DFT results

| compound | symmetry | theory | result |
|---|---|---|---|
| MgZn2Be3Te6 | Pna21, orthorhombic | HSE06 | calculated minimum direct band gap 2.91 eV |
| Mg4Te3Se (102) surface | I-42m, tetragonal | r2SCAN+rVV10 | IP 6.08 eV |